First-principles data

[r2SCAN meta-GGA] CsLiTiO3 (Cmcm): electron DOS effective mass = 3.3 m_0, effective density of states at the conduction band edge at 300 K = 1.5e+20 cm⁻³, energy separation to the next conduction band = 0.69 eV, hole effective mass = 2.9 m_0, valence-band density-of-states effective mass = 5.4 m_0, effective DOS N_v (T = 300 K) = 3.1e+20 cm⁻³